Calculated properties

formula	space group	theory	result
FeTe6O13	R-3	r²SCAN+U	largest site-resolved magnetic moment 3.48 μB; saturation magnetisation μ_0M_s 0.00 T; min(E_non-FM) − E_FM -4 meV per magnetic atom
Na3AgSn2O6	C2/m	r²SCANh	calculated bandgap energy 2.25 eV